Hf2Se3Te (Cm, No. 8) (at 8 GPa) was studied in rVV10, where its average DOS within approximately ±0.2 eV of the Fermi level equals 0.180 states/eV per atom.

Within MS2, MoTaSi (P-62m, No. 189) is found to have an average DOS within approximately ±0.2 eV of the Fermi level of 0.342 states/eV per atom.